Calculated properties

Calculations on WVSeTe3 [P3m1] (-1.2% biaxial strain in the (0001) plane) with r2SCAN meta-GGA yield a highest spin magnetic moment among all atomic sites of 1.129 Bohr magnetons.
With PET-OMAD-S (machine-learned potential), we obtain for Sc5InN6 [P-3m1] a Hill shear modulus of 133.7 GPa, a VRH-averaged elastic modulus E of 326.8 GPa, a c11 of 397.9 GPa, a c12 of 101.9 GPa, a c13 of 95.50 GPa and a c33 of 383.7 GPa.